Simulation summary

crystal & space group & case & method & remark & result \\
\hline
SrMgSi & Pnma & - & DFT-LDA & - & theoretical band gap 0.00 eV \\
TiCoNi$_{2}$Al$_{2}$ & Cmmm & (010) slab, 6.2 Å thick layer & DFT (PBEsol) & - & surface energy 1.66 J/m2 \\
Y6GaBi2 & P-62m & neutral Ga interstitial, 27-atom cell, from the pure elements & PET-OMat-S (machine-learned potential) & - & defect formation energy -0.04 eV \\
orthorhombic magnesium germanium nitride & - & cadmium substitutional on germanium ($\mathrm{Cd_{Ge}}$), 1 out of 8 & HSE06 hybrid DFT & doubtful: it includes the strain energy of another functional's geometry & substitution energy 6.26 eV \\
ZnAlPS & R3m & Ga substituting for Zn, 1 in 16 & r2SCAN+SOC & doubtful & substitution energy 1.83 eV \\
AlAsSiS & P3m1 & sheet, 3 layers & evGW0@r2SCAN & - & theoretical smallest direct gap 2.398 eV \\
Cs$_{2}$IrClBr$_{5}$ & I4mm & - & DFT-LDA & - & density of states within about 0.4 eV of the Fermi level 0.781 states/eV per atom; spin polarisation near the Fermi level -20.42 %; largest spin moment on one atom 0.514 μB \\
Ta2Pt9Al & P4/mmm & - & AM05 & - & density of states within about 0.4 eV of the Fermi level 0.654 states/eV per atom \\
Hf6NbC7 & R-3m & neutral N interstitial, 42-atom cell, from the pure elements & DFT (PBEsol) & - & defect formation energy 2.94 eV \\
CsKS & Pnma & - & WC & - & median energy of the optical transitions 5.564 eV \\
Mg8La & I4/mmm & (110) surface, 6.8 Å film & r2SCAN+SOC & - & density of states within about 0.2 eV of the Fermi level 0.527 states/eV per atom \\
SmNbO4 & C2/c & - & r2SCAN meta-GGA & - & largest spin moment on one atom 4.930 μB \\